DFT results

Q: What does GGA-PBEsol give for Pd3Mo [I4/mmm] (constrained to the NbPd3 lattice)?
A: The average nearest-neighbour interatomic distance is 2.742 Å and the average Mo-site bond length (12 nearest neighbors) is 2.767 Å.

Q: What does GGA-PBEsol give for A15 AlMo3 [Pm-3n] (constrained to the Mo3Ga lattice)?
A: The average nearest-neighbour interatomic distance is 2.528 Å and the average Al-site bond length (12 nearest neighbors) is 2.746 Å.

Task: estimate the GGA-PBEsol result for RuNbN2 [P-6m2] (on the lattice of TaNbN2).
Answer: average nearest-neighbour interatomic distance 2.187 Å and average Ru-site bond length (6 nearest neighbors) 2.278 Å

Q: What does GGA-PBEsol give for BaS3 [P-421m] ((110) in-plane biaxial strain of -3%, no out-of-plane cell relaxation)?
A: The average nearest-neighbour interatomic distance is 2.337 Å, the smallest first-neighbour distance of barium is 3.118 Å and the maximum first-shell Ba–neighbour separation r_max is 3.451 Å.

Q: What does GGA-PBEsol give for AuCu3-type YIn3 [Pm-3m] (+1.5% biaxial strain in the (001) plane, other dimensions held)?
A: The average nearest-neighbour interatomic distance is 3.253 Å, the smallest first-neighbour distance of yttrium is 3.253 Å and the maximum first-shell Y–neighbour separation r_max is 3.277 Å.

Task: estimate the GGA-PBEsol result for PtHfSi [F-43m] (constrained to the HfNiSi lattice).
Answer: average nearest-neighbour interatomic distance 2.477 Å and average Pt-site bond length (8 nearest neighbors) 2.477 Å

Task: estimate the GGA-PBEsol result for Al2Ti [Cmcm] (constrained to the TiSi2 lattice).
Answer: average nearest-neighbour interatomic distance 2.503 Å and mean first-shell distance at the Al site 2.697 Å

Q: What does GGA-PBEsol give for VMoSi [F-43m] (on the lattice of VCoSi)?
A: The average nearest-neighbour interatomic distance is 2.327 Å and the average Mo-site bond length (8 nearest neighbors) is 2.327 Å.

Task: estimate the GGA-PBEsol result for AlRuTi2 [P4/mmm] (constrained to the Ti2RuCu lattice).
Answer: average nearest-neighbour interatomic distance 2.613 Å and average Al-site bond length (8 nearest neighbors) 2.673 Å

Q: What does r²SCAN give for cooperite (PtS) ((001) in-plane biaxial strain of -4.5%, no out-of-plane cell relaxation)?
A: The average nearest-neighbour interatomic distance is 2.263 Å, the smallest first-neighbour distance of sulfur is 2.263 Å and the maximum first-shell S–neighbour separation r_max is 2.263 Å.

Task: estimate the GGA-PBEsol result for ScInN2 [R3m] (+2.25% uniaxial strain along [11-20], other dimensions held).
Answer: average nearest-neighbour interatomic distance 2.110 Å, smallest first-neighbour distance of scandium 2.083 Å and maximum first-shell Sc–neighbour separation r_max 2.125 Å

Task: estimate the GGA-PBEsol result for InAl2P3 [P3m1] (on the lattice of GaAl2P3).
Answer: average nearest-neighbour interatomic distance 2.331 Å and average In-site bond length (4 nearest neighbors) 2.440 Å

Task: estimate the GGA-PBEsol result for δ-Ni2Al3 ([0001] axis strained by +3%, remaining dimensions unchanged).
Answer: average nearest-neighbour interatomic distance 2.449 Å, smallest first-neighbour distance of nickel 2.424 Å and maximum first-shell Ni–neighbour separation r_max 2.735 Å

Task: estimate the GGA-PBEsol result for Heusler AlRu2Ti [Fm-3m] (constrained to the WRu2Al lattice).
Answer: average nearest-neighbour interatomic distance 2.629 Å and average Ti-site bond length (8 nearest neighbors) 2.629 Å

Task: estimate the GGA-PBEsol result for AlLi [Fd-3m] (constrained to the LiZn lattice).
Answer: average nearest-neighbour interatomic distance 2.625 Å and average Al-site bond length (8 nearest neighbors) 2.625 Å

Task: estimate the GGA-PBEsol result for Cu5Ca [P6/mmm] (constrained to the SrCu5 lattice).
Answer: average nearest-neighbour interatomic distance 2.568 Å and average Ca-site bond length (18 nearest neighbors) 3.176 Å